Simulation summary

* HfBiTe [R-3m, no. 166], two-dimensional structure, layer count 4: r2SCAN+D3(BJ) near-Fermi-level density of states (DOS, window half-width ≈ 0.2 eV) 0.412 states/eV per atom
* AuAgF6 [P312], Pd substituting for Ag, 1 in 6: AM05 (remark: doubtful) net magnetic moment of the simulation cell (spin only) 0.016 μB, max. atomic spin moment ms 0.003 μB
* TlInF3 [I4/mmm, no. 139], (100) slab, 6.5-Å-thick slab: vdW-DF2 (remark: doubtful: it includes the strain energy of another functional's geometry) surface energy 0.4 J m-2
* LN-type ZnTiO3, rhenium dopant on a titanium site, 1 out of 8: vdW-DF2 calculated max. energy gap near EF 1.601 eV, calculated energy gap between occupied and unoccupied states 0.694 eV [experimental value: undoped ZnTiO3 (R-3): band gap = 3.1 eV]
* BeCuAgCl4 [I-4]: r²SCAN Hill-averaged shear modulus GH 5.05 GPa, modulus of elasticity (Hill average) 14.20 GPa, highest Γ-point phonon frequency of the simulation cell 527.8 cm-1, ΔH_mix relative to BeCu2Cl4 (I-42m) and BeAg2Cl4 (I-42m) 0.500 meV per atom, Poisson's ratio (Voigt–Reuss–Hill average) 0.406, polycrystalline longitudinal elastic wave velocity vl 3.087 km s⁻¹
* Na2TiTeO6 [R-3, no. 148], (11-20) slab, 8.1-Å-thick slab: HISS calculated lowest direct band-gap energy E_dir 4.435 eV
* CuTa2O6 [Imm2, no. 44], (100) slab, 11.3-Å-thick slab: r2SCAN+D3(BJ)-ATM max. atomic spin moment ms 0.644 μB
* YNbO4 [P2/c], (010) surface, 16.2 Å film: LDA (remark: doubtful: it includes the strain energy of another functional's geometry) surface energy 1.8 J m-2
* Mg2Zn3S4Se [Cm], (010) surface, 7.8 Å film: r²SCAN surface energy 0.6 J m-2
* CsLaTe2 [R-3m, no. 166], (11-20) slab, 14.1-Å-thick slab: SevenNet-0 (machine-learned potential) surface energy 0.4 J m-2
* Au2In [Cmc21, no. 36], germanium dopant on an indium site, 1 out of 12: HSE near-Fermi-level density of states (DOS, window half-width ≈ 0.4 eV) 0.221 states/eV per atom
* Ti3Bi [I4/mcm, no. 140]: GGA-PBEsol formation energy from the elements -0.1 eV per atom
* Mg3Y2CuAu [Amm2]: HSE volume 23 Å^3/atom
* Ga2AlPAs2 [Imm2, no. 44]: GGA-PBEsol bulk modulus B 76 GPa
* RbCaCO3F [P-6m2, no. 187], (11-20) slab, 7.7-Å-thick slab: GGA-PBEsol surface energy 0.4 J m-2
* La5RuSn2 [Pbam], (010) surface, 6.2 Å film: r²SCAN E_vac − EF 2.8 eV